According to r2SCAN-D4//PBE0-D3(BJ), the gas-phase reaction W(NtBu)2(OH)2 → W(NtBu)2(OH) + OH (remark: not checked against measurements) has a BDE_298 of 468.8 kJ mol⁻¹. At the r²SCAN level, a free-standing 2.27 nm thick (110) film of WSi2 in I4/mmm (10 atomic layers) shows a relaxed interlayer distance between layers 1 and 2 from the top of 2.248 Å, a relaxed interlayer distance between layers 2 and 3 from the top of 2.276 Å and a relaxed interlayer distance between layers 3 and 4 from the top of 2.271 Å. According to optB88-vdW//rev-vdW-DF2, CH₃CCH on Al/Co-terminated CoAl(110) (remark: the same calculation in rev-vdW-DF2 missed its lab check on binding energies) has a ΔG_ads (harmonic approximation, 200 °C, 10 Pa) of -1.46 eV, a ΔG_ads (harmonic approximation, 300 °C, 10 Pa) of -1.19 eV and a ΔG_ads (harmonic approximation, 400 °C, 10 Pa) of -0.93 eV. According to transition-state theory on PBEsol with r2SCAN+rVV10's prefactor, a single Mo adatom at a close-packed Mo(110) step with Zn occupying half of the edge sites in alternation (remark: the same calculation in r2SCAN+rVV10 missed its lab check on barriers; the adatom is metastable, as it's lower once it enters or rearranges the surface; the added element's arrangement is assumed; the prefactor is assumed, and may be tenfold off) has an exchange-mediated step-descent rate per path, 25 °C of 2900 s⁻¹, an exchange-mediated step-descent rate per path, 100 °C of 170000 s⁻¹, an exchange-mediated step-descent rate per path, 250 °C of 1.8e+07 s⁻¹ and an exchange-mediated step-descent rate per path, 400 °C of 2.4e+08 s⁻¹. At the TASK on r2SCAN+rVV10 geometries level, the Al(001)/P4mm-BaTiO₃(001)/Al(001) junction in short circuit (17 cation planes thick, ending in BaO, fcc Al strained to fit the film, abrupt single-domain model) (remark: not checked against measurements; an electrode reconstructed; sensitive to spin; carriers spilled into the film in r2SCAN+rVV10, so barriers and fields reflect a pinned band edge, not the interface; rough, as the potential in the film isn't linear) shows an out-of-plane electric field in the film (negative when opposite to the polarization) of -0.1 MV/cm. At the PBEsol level, Y-doped zinc-blende GaN (33.3% of cations replaced) (σ = 0, single SQS configuration, Ga₃₂Y₁₆N₄₈) (remark: not checked against measurements) shows an energy difference from the wurtzite phase, E − E_wurtzite of 67.5 meV per formula unit. According to PBEsol on rescaled r2SCAN geometries, a free-standing 0.48 nm diameter [100] nanowire of Mo3Al in Pm-3n (6 atoms per repeat, as Al2Mo4, 300 K, current along the wire) (remark: not checked against measurements) has a G_ball (ΔEF = -0.2 eV) of 4.00 G₀, a G_ball (ΔEF = -0.1 eV) of 4.00 G₀, a G_ball (ΔEF = +0.1 eV) of 3.36 G₀ and a G_ball (ΔEF = +0.2 eV) of 2.94 G₀. At the LC-ωPBE-D3(BJ)/SMD//B3LYP-D4 level, Si-O bond breaking by H₃PO₄(aq) plus H₃O⁺(aq) in SiO₂ modeled as a Si(OSiH₃)₂F-OSiH₃ cluster (3 extra explicit H2O, [preassociated etchant] = 1 M, associative mechanism) (remark: this method missed its lab check) shows a complexation free energy at 25 °C (reactant complex minus separated reactants) of 16.2 kJ mol⁻¹, a ΔG‡(TS1) vs. separated reactants (Si–O formation, 25 °C) of 51.8 kJ mol⁻¹, a free energy of intermediate 1 (adduct) at 25 °C with respect to the separated reactants of 39.4 kJ mol⁻¹, a free energy of intermediate 2 (an adduct) with respect to the isolated reactants at 25 °C of 53.2 kJ mol⁻¹, a ΔG‡ for Si-O bond cleavage via TS3 measured from the separated reactants at 25 °C of 57.1 kJ mol⁻¹ and a free energy of the product complex with respect to the isolated reactants at 25 °C of 30.4 kJ mol⁻¹. At the ωB97M-V//ωB97X-D3(BJ) level, the gas-phase dissociation ZrCp(NH2)⁺ → Zr(NH2) + Cp⁺ (remark: not checked against measurements; a ground state's spin is unsure) shows a ΔE_diss(0 K) of 7.15 eV. According to r2SCAN+rVV10//rev-vdW-DF2, the (10-11) surface of WAl5 in P6322 (outer planes as cut: W/Al/W/Al at depths of 0.0/0.3/0.6/0.9 Å) (remark: not checked against measurements) has an electron work function of 3.98 eV. According to scalar-relativistic MP2, an isolated pair of neutral Re and Au atoms (lowest electronic state found, head-on collision, by centre-of-mass energy) (remark: not checked against measurements; lacks spin-orbit coupling, which matters here; less sure, as one determinant describes the pair poorly) has a minimum approach distance at an energy of 3 eV of 1.937 Å and a minimum approach distance at an energy of 10 eV of 1.752 Å. At the r²SCAN level, Pca2_1 ZrO₂:Ce (6.25% of cation sites) with the dopants placed in successive adjacent cation planes perpendicular to the polar phase's c axis (Zr₃₀Ce₂O₆₄ supercell, zero stress) (remark: not checked against measurements) shows a VRH bulk modulus of 202 GPa and a shear modulus (Voigt–Reuss–Hill average) of 101 GPa. According to LAK on r2SCAN geometries, a Zn atom (bonded to 5 O at 1.98 to 2.14 Å) in amorphous ternary oxide containing indium and zinc in a mole ratio of 1 to 1 (defect-free, melt-quenched sample 2) (remark: such values missed their lab check; a learned potential made the glass) has a ⁶⁷Zn quadrupolar coupling constant C_Q of 14.4 MHz. According to r2SCAN+rVV10, the reaction Hf(NMe2)4 → Hf(NMe2)3* + NMe2* (Hf(NMe2)4 = tetrakis(dimethylamido)hafnium) at a full inhibitor layer of (dimethylamino)trimethylsilane (bound by SiMe3(NMe2) → SiC5H14N* + ½ H2; 2.0 per nm²), less one molecule per cell, on clean (0001) facet of Co (slab cell with a surface area of 1.47 nm²) (remark: not checked against measurements; an unconfirmed saddle; the inhibitors move aside, over an unknown barrier) has a saddle-point energy relative to the isolated reactants of -1.50 eV. According to HSE06 on r2SCAN geometries, Li_i in amorphous La₂O₃ (EF = (E_VBM + E_CBM)/2) (remark: not checked against measurements; a learned potential made the glass) has an equilibrium charge state of 1 e. According to ωB97X-D3(BJ), gaseous RuCpCl(CO) (name: carbonylchloro(cyclopentadienyl)ruthenium) has a zero-point energy of 2.593 eV. According to CCSD(T)//ωB97X-D3(BJ), the gas-phase electron-impact dissociative ionization e + GaHCl → GaCl⁺ + H + 2e (remark: not checked against measurements) has a thermochemical threshold at 0 K of 10.87 eV. According to transition-state theory on rev-vdW-DF2//r2SCAN+rVV10, tetrakis(dimethylamido)hafnium adsorbed on a full inhibitor layer of 1,2-ethanedithiol (bound by ethanedithiol → C2H4* + 2 S* + H2; 2.0 per nm²), less one molecule per cell, on clean (110) facet of W (lateral cell area 1.48 nm², under 10 Pa of gas) (remark: not checked against measurements; with estimated vibrations) has a base-10 logarithm of the equilibrium fractional coverage of the intact adsorbate at 250 °C, without reactions of -7.1. At the r²SCAN level, an O vacancy holding two H in amorphous In₂O₃ (remark: a learned potential made the glass; not checked against measurements; in r2SCAN it would probably ionise first at some sites) shows a site-to-site spread (one standard deviation) of the lowest elementary-hop barrier from two metal-coordinated H to one metal-coordinated H plus a hydroxyl in the 0 charge state of 0.25 eV and a σ(Ea,min) over sites for a single metal-to-metal H hop, q = 0 of 0.48 eV. At the PBEsol on HSE06 geometries level, an Au-on-Si substitution (Au_Si) in low quartz (SiO₂) (charge 0, spin 1/2, about C1 symmetry, nucleus: O with 1 Si at 1.65 Å and 1 Au at 1.88 Å, with the most spin) shows a ¹⁷O Fermi contact term of -6.75 MHz, a ¹⁷O anisotropic HFCC A_aniso (A∥ = A_iso + 2A_aniso) of -44.9 MHz and a local spin population from Voronoi analysis of 0.274 electrons. At the HSE06 on r2SCAN+rVV10 geometries level, Sr-substituted wurtzite ZnO (8.33% cation-site substitution) (zero stress, single Zn₄₄Sr₄O₄₈ SQS, homogeneous polarization switching via the nonpolar h-BN-like phase) (remark: not checked against measurements) shows a polarization switching barrier of 137.6 meV per formula unit. At the harmonic transition-state theory on RPBE//rev-vdW-DF2 level, the surface reaction O₂(ads) → 2 O(ads) on Rh(111) with 1.9 preadsorbed EtCp ligands per nm² (lateral cell area: 1.57 nm²) (remark: any barrier to entering the layer is left out) shows a log10(reaction probability per collision from the gas) at 300 °C, site blocking by the layer ignored of 0.0. According to one-shot HSE06 on r2SCAN+rVV10 orbitals and geometries, a freestanding (100)-oriented film of θ-phase Al₂O₃ (C2/m, 6 cation layers thick) (indexed on a 11.8 × 2.9 × 5.6 Å cell, 2×1 cell, with 2 × (O replaced by 2 F) on each face per 33 Å² cell) (remark: this method missed its lab check; the k-mesh can miss a band edge) has an IE from the bulk valence band edge (two-face mean) of 9.74 eV. According to HSE06, a Na-on-Hf substitution (Na_Hf) in ordered Hf₀.₅Zr₀.₅O₂ in P-1 (ordered alloy, chemical potentials referenced to the elemental phases) (remark: a hybrid suits this metal reservoir poorly; not checked against measurements) has a defect formation energy with EF halfway between the VBM and CBM of 8.03 eV, a ground-state defect charge for EF − EV = Eg/2 of -3 e, a defect formation energy at the valence band maximum (q = +1) of 10.63 eV, a defect formation energy at the valence band maximum (q = 0) of 11.41 eV, a defect formation energy at the valence band maximum (q = -1) of 12.88 eV and a defect formation energy at the valence band maximum (q = -3) of 16.20 eV.